Calculations on PbSbAsO6 (P312) with DFT-PBE yield a cell volume per atom of 15 Å³/atom. Calculations on CdZnSe2 (Pmc21) with DFT-PBEsol yield an a of 4.118 Å, a b lattice parameter of 7.204 Å, a lattice parameter c of 6.791 Å, a ρ of 5.535 g/cc, an average nearest-neighbour interatomic distance of 2.490 Å and an average nearest-neighbor distance around Zn (CN = 4) of 2.453 Å. Calculations on a V_Nb[0] center in 2H-NbS2 (24-atom simulation cell, Nb-rich chemical potentials) with rSCAN (remark: doubtful: it includes the strain energy of another functional's geometry) yield a defect formation enthalpy ΔH_f of 5.9 eV. Calculations on a P_Se center (site 2 of 3) in Hf2ZrSe6 (P-3m1) (dopant: P, 4.17%) with r2SCANh yield a calculated maximum gap around the Fermi energy of 0.474 eV and a calculated energy separation between the highest filled and lowest empty states of 0.000 eV. Calculations on NbMoCo4 (F-43m) with DFT-PBE (remark: doubtful: it includes the strain energy of another functional's geometry) yield a formation energy from the elements of 0.0 eV atom⁻¹. With PW91, we obtain for W substituting for Nb (next to 3 C and 3 N) in Nb3CN2 (P-6m2) (1 in 12) a N(E) within ~0.4 eV of E_F of 0.337 states/eV per atom. Calculations on the (100) surface plane of LaCuOS (P4/nmm) (d_slab = 4.0 Å) with MACE-MPA-0+D3(BJ) (machine-learned potential) yield an E_surf of 1.0 J m⁻². With DFT (LDA), we obtain for a Br_S center in 1T-SnSSe (sublattice concentration 1/9) (remark: doubtful: it includes the strain energy of another functional's geometry) a ΔE_sub of -0.4 eV.